Computed values

β′-RuNb, r2SCAN structure by hybrid DFT (HSE06) (remark: the lattice has imaginary phonons at 295 K in one or more functionals) -> (ρ₀λ)_a, constant mean free path 6.38 ×10⁻¹⁶ Ω m², (ρ₀λ)_c, constant mean free path 4.68 ×10⁻¹⁶ Ω m², ratio λ/⟨σ⟩ of mean free path to direction-averaged conductivity (constant λ) 5.69 ×10⁻¹⁶ Ω m²
Sn₂Cu₂La [P4/nmm, No. 129], r2SCAN structure by DFT-PBEsol -> (ρ₀λ)_a, constant mean free path 15.1 ×10⁻¹⁶ Ω m², (ρ₀λ)_c, constant mean free path 24.3 ×10⁻¹⁶ Ω m², ratio λ/⟨σ⟩ of mean free path to direction-averaged conductivity (constant λ) 17.3 ×10⁻¹⁶ Ω m²
Pd₂BaP₄ [I4/mmm, No. 139], r2SCAN structure by r2SCAN + SOC -> (ρ₀λ)_a, constant mean free path 28.5 ×10⁻¹⁶ Ω m², (ρ₀λ)_c, constant mean free path 38.5 ×10⁻¹⁶ Ω m², ratio λ/⟨σ⟩ of mean free path to direction-averaged conductivity (constant λ) 31.2 ×10⁻¹⁶ Ω m²
InNbS2 [P-6m2], r2SCAN structure by r2SCAN + SOC -> (ρ₀λ)_a, constant mean free path 22.2 ×10⁻¹⁶ Ω m², (ρ₀λ)_c, constant mean free path 38.2 ×10⁻¹⁶ Ω m², ratio λ/⟨σ⟩ of mean free path to direction-averaged conductivity (constant λ) 25.8 ×10⁻¹⁶ Ω m²
SrPdIn [Pnma], r2SCAN structure, axes b < a < c by DFT-PBEsol -> (ρ₀λ)_a, constant mean free path 23.3 ×10⁻¹⁶ Ω m², product of bulk resistivity and electron mean free path for current along b, with constant mean free path 12.0 ×10⁻¹⁶ Ω m², (ρ₀λ)_c, constant mean free path 30.2 ×10⁻¹⁶ Ω m², ratio λ/⟨σ⟩ of mean free path to direction-averaged conductivity (constant λ) 18.9 ×10⁻¹⁶ Ω m²
CaBe2Ge2-type Ir₂YSi₂, r2SCAN structure by r2SCAN + SOC -> (ρ₀λ)_a, constant mean free path 12.5 ×10⁻¹⁶ Ω m², (ρ₀λ)_c, constant mean free path 37.7 ×10⁻¹⁶ Ω m², ratio λ/⟨σ⟩ of mean free path to direction-averaged conductivity (constant λ) 16.1 ×10⁻¹⁶ Ω m²
Zn₂La [Imma, No. 74], r2SCAN structure, axes a < c < b by hybrid DFT (HSE06) -> (ρ₀λ)_a, constant mean free path 14.7 ×10⁻¹⁶ Ω m², product of bulk resistivity and electron mean free path for current along b, with constant mean free path 13.1 ×10⁻¹⁶ Ω m², (ρ₀λ)_c, constant mean free path 16.3 ×10⁻¹⁶ Ω m², ratio λ/⟨σ⟩ of mean free path to direction-averaged conductivity (constant λ) 14.6 ×10⁻¹⁶ Ω m²
AuCu3-type Pd₃Mg by hybrid DFT (HSE06) (remark: not checked against measurements; this method has a lower state, which isn't used) -> ρ₀λ product (constant mean free path approximation) 9.25 ×10⁻¹⁶ Ω m²
1T-RhTe2 [P-3m1], r2SCAN structure by LAK (remark: without dispersion, so weakly bound layers or chains may lie too far apart) -> (ρ₀λ)_a, constant mean free path 11.9 ×10⁻¹⁶ Ω m², (ρ₀λ)_c, constant mean free path 23.5 ×10⁻¹⁶ Ω m², ratio λ/⟨σ⟩ of mean free path to direction-averaged conductivity (constant λ) 14.2 ×10⁻¹⁶ Ω m²
ZrSi₂ [Cmcm, No. 63] by DFT (r2SCAN) (remark: not checked against measurements) -> (ρ₀λ)_a, constant mean free path 22.0 ×10⁻¹⁶ Ω m², product of bulk resistivity and electron mean free path for current along b, with constant mean free path 41.1 ×10⁻¹⁶ Ω m², (ρ₀λ)_c, constant mean free path 18.3 ×10⁻¹⁶ Ω m², ρλ averaged over directions at constant λ 24.1 ×10⁻¹⁶ Ω m²
anyuiite (Pb₂Au), r2SCAN structure by DFT (r2SCAN) -> (ρ₀λ)_a, constant mean free path 14.2 ×10⁻¹⁶ Ω m², (ρ₀λ)_c, constant mean free path 17.0 ×10⁻¹⁶ Ω m², ratio λ/⟨σ⟩ of mean free path to direction-averaged conductivity (constant λ) 15.0 ×10⁻¹⁶ Ω m²
Ir, r2SCAN structure by LAK -> ρ₀λ product (constant mean free path approximation) 3.79 ×10⁻¹⁶ Ω m²